Computed values

1. am-InGaZnO$_4$, interstitial H (charge 0; as H on metal; nearest metals Zn at 1.7 Å, Zn at 1.7 Å, Ga at 3.1 Å, Ga at 3.2 Å and Zn at 3.4 Å): HSE06 on r2SCAN geometries (remark: not checked against measurements; a learned potential made the glass; the structure isn't a minimum in HSE06; this form is never the stable one in HSE06) In, Ga and H hyperfine-induced ESR width (SD of the full spectrum about its centre) 11.4 mT, second-moment width √M$_2$ of the full In, Ga and H ESR hyperfine envelope omitting the nucleus with the largest share of M$_2$ 4.1 mT, spin delocalization (participation ratio, fraction of the ~170-atom cell) 0.064